DFT results

copper dialuminide in I4/mcm, No. 140, H trapped at a vacancy of Cu, H in 2-fold Al coordination | DFT (r2SCAN) | minimum H-Al distance: 1.66 Å | shortest distance from H to the ideal lattice position of a remaining Al atom: 1.41 Å | distance from H to the nearest Cu vacancy: 3.5 Å